DFT results

fluorine-terminated silicon (111) with one fluorine atom on each outermost silicon atom, Cl atom (bonded to Si of the surface) of reacted ZrCl4 (split into Cl3FZr (with F from the slab, on F) and Cl (on Si)), coverage 0.87 per nm²; r2SCAN+rVV10 (remark: an idealized termination; other products may be lower); Cl(adsorbate)-Si(surface) bond distance: 2.08 Å; height h above the top non-H atom of the adsorbate-free slab: 0.5 Å